Crystal & Symmetry & Case & Functional & Remark & Result & experimental value \\
\hline
IrAl3 & R-3m & -1.6% uniaxial strain along [1-100] & LAK & doubtful & average Fermi velocity 6.915 10⁵ m/s & - \\
Sn (tin) & Pm-3m & - & WC+SOC & - & average Fermi velocity 13.02 10⁵ m/s & - \\
AgCuIn & P3m1 & - & PBE & doubtful & average Fermi velocity 9.926 10⁵ m/s & - \\
GaAlNAs & P3m1 & -0.8% biaxial strain in the (0001) plane & PBEsol & doubtful & average Fermi velocity 4.461 10⁵ m/s & - \\
AuAl3 & Fm-3m & on the lattice of AuGa3 & PBE & - & average Fermi velocity 10.51 10⁵ m/s & - \\
TaNbP2 & Pmm2 & - & MS2 & doubtful & average Fermi velocity 3.558 10⁵ m/s & - \\
ordered Sn0.5Ge0.5 & P6_3/mmc & - & r2SCAN & - & average Fermi velocity 9.906 10⁵ m/s & - \\
MnTe & P63/mmc & +3.38% shear strain between [0001] and [11-20] & LDA & - & average Fermi velocity 2.812 10⁵ m/s; maximum local spin moment 3.571 μB & unstrained MnTe (NiAs type, P63/mmc): ordered moment 5 μB (for Mn) \\
NaBiTe2 & P4/mmm & - & LAK & - & average Fermi velocity 3.377 10⁵ m/s & - \\
Ag2AuAl & P3m1 & at 2.5 GPa & LAK & doubtful & average Fermi velocity 12.04 10⁵ m/s & - \\
InSe & P63mc & - & revTPSS & doubtful & average Fermi velocity 4.628 10⁵ m/s & - \\
L10 NiCu & - & - & rSCAN & - & average Fermi velocity 3.279 10⁵ m/s & - \\
ZrN (zirconium nitride) & P6_3/mmc & - & WC & doubtful & average Fermi velocity 4.614 10⁵ m/s & - \\
Cr3Ge & Pm-3m & -1.5% biaxial strain in the (111) plane & PBEsol & - & average Fermi velocity 2.305 10⁵ m/s; total energy per atom referenced to zero strain 5.676 meV atom⁻¹; mean in-plane normal stress in the tension-positive convention -4.735 GPa & - \\
ordered InSb0.5P0.5 & P4mm & - & r2SCAN+rVV10 & - & average Fermi velocity 4.820 10⁵ m/s & - \\
L12 TiPd3 & - & - & r2SCAN+SOC & - & average Fermi velocity 2.628 10⁵ m/s; isotropic shear modulus μ (Hill approximation) 92.69 GPa; Young's modulus (Voigt–Reuss–Hill average) 240.6 GPa; single-crystal elastic constant C11 284.3 GPa; single-crystal elastic constant C12 155.3 GPa; single-crystal elastic constant C44 118.2 GPa & - \\
CsCl-type lithium auride & - & +4.5% shear strain between [001] and [110] & AM05 & doubtful & average Fermi velocity 8.770 10⁵ m/s & - \\
Cu3Au-type Ni3Mn & - & - & AM05 & doubtful & average Fermi velocity 2.140 10⁵ m/s & - \\
β-CdAu & - & - & SCAN & doubtful & average Fermi velocity 15.65 10⁵ m/s & - \\
Nb3Zn & Pmm2 & - & PBE & doubtful & average Fermi velocity 3.023 10⁵ m/s & - \\